DFT results

crystal; case; theory; remark; interaction energy (2.6 Å apart) [eV]; interaction energy (2.8 Å apart) [eV]; interaction energy (3 Å apart) [eV]; interaction energy (3.25 Å apart) [eV]; interaction energy (3.5 Å apart) [eV]; interaction energy (3.75 Å apart) [eV]
free pair of neutral rubidium and xenon atoms; lowest-energy state found, with respect to the isolated atoms; scalar-relativistic CCSD(T); not checked against measurements; 2.075; 1.117; 0.600; 0.281; 0.137; 0.070